OsSbSe (space group P21/c), (100) surface plane, 11.7 Å film by SCAN -> CBM depth below vacuum 4.66 eV
FeCoMnNi (space group P4mm), (110) surface plane, 4.1 Å film by DFT-PBE -> average nearest-neighbor distance 2.372 Å, vertical distance between the film's topmost and bottommost nuclei 2.185 Å, separation of the closest pair of atoms 2.320 Å
VO2(R), (001) surface plane, 7.1 Å film by DFT-PBEsol -> average DOS within approximately ±0.2 eV of the Fermi level 0.465 states/eV per atom, spin polarization ratio near the Fermi energy 90.26 %, max. atomic spin moment ms 0.984 μ_B
Cs2NiO2 (space group I4/mmm), (110) surface, 9.2 Å film by DFT-PBEsol -> VBM depth below vacuum 3.71 eV
InCr3O4Cl4 (space group Fmm2), 2D sheet, 1 layer by rev-vdW-DF2 (remark: doubtful) -> VBM depth below vacuum 5.77 eV
InGaNSb (space group P3m1), (11-20) surface plane, 3.9 Å film by RPBE+D3 -> CBM depth below vacuum 3.36 eV
Sn2Si3GeN8 (space group Pm) by optB86b-vdW (remark: doubtful: it includes the strain energy of another functional's geometry) -> formation enthalpy -0.45 eV per atom
SnSi2CGe2 (space group P3m1) by DFT (LDA) (remark: doubtful: it includes the strain energy of another functional's geometry) -> formation enthalpy 0.45 eV per atom
CoNiAl2 (space group P4/mmm), (110) surface plane, 4.0 Å film by RPBE -> average DOS within approximately ±0.2 eV of the Fermi level 0.816 states/eV per atom
TaW3 (space group Cmmm) by EAM (force field) -> lowest zone-center optical phonon frequency (negative if imaginary) 78.12 cm^-1
r-TiAl2, substitutional Nb impurity at the Ti site (Nb_Ti), 1 in 8 by DFT-PBEsol -> substitutional energy 0.26 eV
2H-TaS2 (space group P63/mmc), sheet, 4 layers by DFT (LDA) -> average DOS within approximately ±0.2 eV of the Fermi level 0.746 states/eV per atom
SrPb3S2Se2 (space group R-3m), substitutional Ba impurity at the Sr site (Ba_Sr), 1 in 4 by RPBE (remark: doubtful: it includes the strain energy of another functional's geometry) -> substitutional energy 0.13 eV
Hf2Ge (space group I4/mcm), (101) surface plane, 4.1 Å film by DFT-PBEsol -> average DOS within approximately ±0.2 eV of the Fermi level 1.138 states/eV per atom
InBP2 (space group R3m), neutral In vacancy (V_In), 28-atom cell by r²SCAN+D3(BJ) -> average DOS within approximately ±0.4 eV of the Fermi level 0.154 states/eV per atom
Hf3Rh3Si2Ge (space group P-6) by PET-MAD-S 1.6 (machine-learned potential) -> Debye characteristic temperature from elastic data 369.8 K
NaHg2, film with its surfaces parallel to the (10-10) planes, about 14 Å thick, with Ag for the outermost Hg by revPBE (remark: doubtful) -> average DOS within approximately ±0.2 eV of the Fermi level 0.385 states/eV per atom
tetragonal YPO4, neutral P vacancy (V_P), 36-atom cell by DFT-r2SCAN -> cell spin magnetic moment 5 μ_B, max. atomic spin moment ms 1.150 μ_B
ordered HgSe0.5Te0.5 (space group Pmc21), (010) surface plane, 7.7 Å film by PBE+D4 -> CBM depth below vacuum 4.43 eV
Al5GaN6 (space group P31m) by PW91 -> hole conductivity effective mass (directional harmonic mean) 0.647 m0
t-ZrO2, (100) surface plane, 9.1 Å film by MACE-MPA-0 (machine-learned potential) -> surface energy 1.26 J/m2; vs experiment: ZrO2 (tetragonal, P42/nmc): mean surface energy 0.9 J/m² (powder, nanostructure, surface enthalpy, nanocrystalline, area from XRD crystallite size, oxide melt solution calorimetry)
In5GaSbAs5 (space group Cm) by DFT-PBEsol -> volume per atom 28.3 Å^3/atom
TaN, film with its surfaces parallel to the (11-20) planes, about 10 Å thick, with Nb for the outermost Ta by DFT-PBE -> electron work function 4.00 eV
YSc2InN4 (space group R3m), neutral Y vacancy, 32-atom cell, from the pure elements by MACE-MPA-0 (machine-learned potential) -> energy of formation 5.82 eV